Crystal & Space group & Case & Method & Remark & Result \\
\hline
SrScPO & Pmc2$_1$, no. 26 & Cl substitutional on O (ClO), 1 of 8 replaced & HSE06 & - & substitution energy E$_{sub}$ 3.82 eV \\
TiW2 & I4/mmm & (001) surface, 9.5 Å film & PBEsol & - & DOS near E$_F$ (about ±0.2 eV) 1.684 states/eV per atom \\
Cu$_2$C$_3$S$_3$ & P$\bar{1}$, no. 2 & Mg substitutional on S (MgS) (site 1 of 3), 1 of 12 replaced & PBEsol & - & substitution energy E$_{sub}$ 0.87 eV \\
VTaO4 & P21/c & (001) surface, 10.0 Å film & HSE06 & - & VBM depth below vacuum 6.18 eV \\
ZnSnBi$_2$ & I$\bar{4}$2d, no. 122 & - & optB86b-vdW & - & DOS near E$_F$ (about ±0.2 eV) 0.109 states/eV per atom \\
Al$_2$Si$_2$SO$_5$ & Cm, no. 8 & - & LDA & doubtful & directionally averaged hole effective mass (harmonic mean) 1.998 m₀ \\
Ti$_4$RhAg & - & (110)-oriented film, thickness ~8 Å, Cu replacing the outermost Rh atoms & PBEsol & - & avg. NN distance r$_{NN}$ 2.650 Å; thickness between the outermost atoms 6.296 Å; distance from a substituted site to the nearest host atom in the film 2.565 Å \\
MnAuSe$_4$ & P2/m, no. 10 & Br substitutional on Se (BrSe) (next to 2 Au and 1 Mn), 25% Br doping & HSE06 & - & net spin magnetic moment per cell 3.003 μB; maximum local spin moment 3.773 μB \\
CsNaPH & P3m1, no. 156 & - & HISS & - & calculated bandgap energy 2.16 eV \\
Sc2HfP2 & P4/mbm & (100) surface, 13.8 Å film & r2SCAN & - & surface formation energy 1.98 J/m² \\
ZrCoGa$_2$ & Cmcm, no. 63 & - & PBEsol & - & bulk modulus B$_0$ 152 GPa \\
β-U$_3$O$_8$ & - & Hf substitutional on U (HfU) (site 1 of 3), 1 of 12 replaced & r2SCAN & - & net spin magnetic moment per cell 6 μB; maximum local spin moment 0.887 μB \\
WMn$_2$Ga & P4/mmm, no. 123 & - & PET-OMat-S (machine-learned potential) & - & V/N 13.0 Å³/atom \\
ScBi$_3$Se$_6$ & P2$_1$/m, no. 11 & (010) facet, film 4.0 angstroms in thickness & HISS+SOC & - & electron affinity χ 4.56 eV \\
Hf$_2$TaSSe$_5$ & P3m1, no. 156 & neutral Se monovacancy (VSe) (site 5 of 5), 36-atom host supercell, chemical potentials taken from the elemental phases & rVV10 & - & defect formation enthalpy ΔH$_f$ 3.56 eV \\
Hf$_3$S$_4$Te$_2$ & C2/m, no. 12 & freestanding sheet, layer number N = 1 & r²SCAN+SOC & doubtful: it includes the strain energy of another functional's geometry & enthalpy of formation -1.51 eV/atom \\
Zr3PTe14 & P1 & far pair & LDA & - & calculated gap between the highest occupied and lowest unoccupied levels 0.000 eV \\
Nb$_4$AlC$_2$As & P$\bar{6}$m2, no. 187 & (11$\bar{2}$0) facet, film 8.0 angstroms in thickness & HSE06 & doubtful: it includes the strain energy of another functional's geometry & surface formation energy 2.60 J/m² \\
HfZrS3Te & P-3m1 & neutral S vacancy (site 2 of 3), 36-atom cell & MS0 & - & DOS near E$_F$ (about ±0.4 eV) 0.357 states/eV per atom \\
RbFeGaF$_6$ & P312, no. 149 & - & PBEsol+DMFT & - & largest long-lived d-shell local moment in the paramagnetic state 3.923 μB; largest equal-time local magnetic moment of any d shell 3.932 μB \\
Ga$_2$PAs & - & (110)-oriented film, thickness: approx. 10 Å & HSE06 & - & calculated minimum vertical band gap 1.194 eV \\
Ti$_2$RuCoSi$_2$ & Pmn2$_1$, no. 31 & (100) facet, film 7.6 angstroms in thickness & LDA & - & work function Φ 4.65 eV \\
Ba$_2$Pd$_6$BSb & C2/m, no. 12 & neutral Ba monovacancy (VBa), 30-atom host supercell, chemical potentials taken from the elemental phases & PBEsol & - & defect formation enthalpy ΔH$_f$ 3.57 eV \\
CuAsTe$_3$ & Cmc2$_1$, no. 36 & (110) facet, film 12.4 angstroms in thickness & HISS & - & electron affinity χ 4.18 eV \\
WMoSSe$_3$ & P2/m, no. 10 & freestanding sheet, layer number N = 1 & r²SCAN+D3(BJ) & - & electron band mass 0.43 m₀ \\
BaTl2Cr2O8 & R-3m & neutral Tl vacancy, 26-atom cell & r2SCAN & - & average outward movement of the atoms coordinating the defect site -0.080 Å; maximum atomic displacement in the host lattice 0.321 Å \\
IrPd3 & I4/mmm & neutral Ir-on-Pd antisite (site 1 of 2), 32-atom cell & HSE06 & - & DOS near E$_F$ (about ±0.4 eV) 0.901 states/eV per atom \\
Cu$_2$GaFeS$_4$ & C2, no. 5 & - & PBEsol & doubtful: it relaxed to a cell whose proportions differ from the given one's by over 8% & DOS near E$_F$ (about ±0.4 eV) 0.490 states/eV per atom; degree of spin polarisation around E$_F$ -14.62 %; maximum local spin moment 3.076 μB \\
Na$_4$TiO$_4$ & P$\bar{1}$, no. 2 & neutral O monovacancy (VO) (site 3 of 4), calculated in a cell of 36 atoms & evGW@r²SCAN & doubtful & calculated width of the largest electronic gap close to E$_F$ 3.668 eV \\
ZrSn$_2$O$_6$ & P$\bar{3}$1m, no. 162 & neutral Sn monovacancy (VSn), calculated in a cell of 27 atoms & PBEsol & - & net spin magnetic moment per cell 3.998 μB; maximum local spin moment 0.371 μB \\
CsCl-type FeAl & - & - & PBEsol & doubtful & net spin magnetic moment per cell 10.65 μB \\
In$_7$GaSe$_6$S$_2$ & P3m1, no. 156 & - & rVV10 & - & calculated gap between the highest occupied and lowest unoccupied levels 0.035 eV \\